an O vacancy near the interface of amorphous Al2O3 on amorphous SiO2, 0.6 Å into the amorphous Al2O3 from interface 1, at a site bonded to 1 Al + 1 Si | TASK (remark: one site in one model; a metastable level in HSE06; a lower structure may be missing; the same calculation in HSE06 missed its lab check) | transition level above valence band of amorphous Al2O3 (+2/+1) 2.38 eV